Calculated properties

Calculations on BaLaNb2O3N3 (#1) (gap: HSE06, wavelength: 2000, height: 400) with r²SCAN with the gap of HSE06, with independent particles yield a max. principal RI (λ = 2000 nm) of 2.75.